Formula	Case	Functional	Remark	Reaction energy per additional molecule as coverage goes from 2.61 to 3.49 nm⁻² (negative if favourable) [eV]
uncoated rutile-phase TiO$_{2}$(110)	ordered monolayer of the amine C12H27N (R-NH2 → RNH2*, R = dodecyl)	rev-vdW-DF2	not checked against measurements; sensitive to the slab's thickness; a small difference, which magnifies errors	-1.5